First-principles data

When Na3TiP3O9N in P1 is calculated with HSE06, the calculated electronic band gap is 3.10 eV. We ran r2SCAN+rVV10 on C3Se2Cl4 in P2_1/m and found that its CBM effective mass is 2.70 m0.